Simulation summary

We ran WC on CrPt₂In [P4/mmm] (+1.2% biaxial strain in the (001) plane) and found that its calculated electronic band gap is 0.0 eV.
We ran DFT-r2SCAN on In2AlPN4 [Pm] (on the lattice of In2AlBN4) and found that its density of states within about 0.2 eV of the Fermi energy is 0.168 states/eV per atom.
We ran LAK on SnSi₃O₈ [Immm] and found that its effective mass of electrons is 0.36 m_e.
When Ta₄Pd₃Pt [Fmm2] is calculated with DFT (LDA), the density of states within about 0.2 eV of the Fermi energy is 0.950 states/eV per atom.
When Ba3SiS4O [R3m] (at 1.5 GPa) is calculated with r2SCAN+SOC, the calculated electronic band gap is 3.3 eV.
When Pb₂Sn₂SeS₃ [Cmmm] is calculated with DFT-PBEsol, the G_Hill is 31.81 GPa, the Young's modulus (Voigt–Reuss–Hill average) is 80.91 GPa, the Poisson's ratio (Hill) is 0.272, the polycrystalline P-wave velocity is 3.874 km/s, the isotropic aggregate VS is 2.168 km/s and the Debye temperature ΘD from the average sound velocity is 244.5 K.
We ran DFT-PBEsol on Fe₅Co₂Pd [I4̄m2] and found that its density of states within about 0.2 eV of the Fermi energy is 0.950 states/eV per atom, its degree of spin polarisation around EF is -55.83 % and its maximum atom-resolved spin moment is 2.666 μB.
When unstrained Se (P3121) is measured, the band gap is 1.8 eV (298 K). We ran rev-vdW-DF2 on Se [C2/c] (-0.5% biaxial strain in the (001) plane) and found that its calculated electronic band gap is 0.6 eV.
We ran SevenNet-0 (machine-learned potential) on Hf₄Pt₃Co [Pm] and found that its G_Hill is 26.73 GPa, its Young's modulus (Voigt–Reuss–Hill average) is 75.94 GPa, its Poisson's ratio (Hill) is 0.420, its polycrystalline P-wave velocity is 3.545 km/s, its isotropic aggregate VS is 1.313 km/s and its Debye temperature ΘD from the average sound velocity is 168.8 K.
We ran DFT-HSE06 on FePd₅ [P4/mmm] and found that its calculated electronic band gap is 0.0 eV.
When InMnVBr₆ [P312] is calculated with DFT-r2SCAN, the V/N is 29 Å³ per atom.
We ran DFT-PBEsol on La₃CuHfSe₇ [P6₃] (remark: doubtful: it relaxed to a cell whose proportions differ from the given one's by over 8%) and found that its ΔEf is -1.6 eV/atom.
We ran DFT-PBEsol on MnNi₅ [Imm2] (on the lattice of MnPd5) and found that its density of states within about 0.4 eV of the Fermi energy is 1.675 states/eV per atom, its degree of spin polarisation around EF is -55.14 % and its maximum atom-resolved spin moment is 4.206 μB.
We ran DFT-HSE06 on CsSnI3 [Cmcm] and found that its ΔEf is -1.1 eV/atom.
We ran vdW-DF-C09 on Pd₃NiSn₂Sb₆ [R3̄] (+1.5% biaxial strain in the (10-10) plane, other dimensions held) and found that its calculated electronic band gap is 0.0 eV.
We ran DFT (LDA) on MoZr5N5 [C2/m] and found that its calculated electronic band gap is 0.0 eV.